compound; symmetry; method; result; experiment
tetragonal SnC; P42/mnm; PET-OMAD-S (machine-learned potential); volume 16.7 Å³ per atom; -
cubic AlCo2Ta; Fm-3m; BEEF-vdW; net magnetic moment 0.50 μB per atom; saturation moment per atom 0.375 μB (L2_1)